Calculated properties

At the r2SCAN on HSE06 geometries level, a Cd(Ga)-In(Ga) pair in wurtzite GaN (space group P6_3mc, no. 186) (charge +1, spin 1, about C1 symmetry, nucleus: Ga with 4 N at 1.93 to 1.94 Å, 3.89 Å from the atom with the most spin) (remark: the isotropic part lacks core polarization; in a test radical the isotropic part was over 25% off the all-electron value) shows a gallium-69 contact hyperfine constant of -35.5 MHz and a Ga-69 dipolar hyperfine constant A_dip (A∥ = A_iso + 2A_dip) of 0.78 MHz.